According to DFT (LDA), monoclinic ordered Ge₀.₅Si₀.₅O₂ (Pc) (+3% (001) biaxial strain) has a lattice constant a of 5.125 Å, a lattice constant b of 5.185 Å, a lattice constant c of 8.583 Å, a density of 2.986 g/cm³, a mean distance to the nearest neighbour of 1.640 Å and a shortest distance from Si to its first shell of neighbours of 1.622 Å.